Formula	Space group	Functional	Result
NaCuTiS₃	Cmcm	HSE06	calculated bandgap 0.53 eV
Zr₃Ru₃SiP₂	P6̄2m	r2SCAN	ρ 7.99 g/cc; energy relative to competing phases -41 meV/atom; atomisation energy per atom 6.45 eV/atom; DOS at EF 0.47 per eV per atom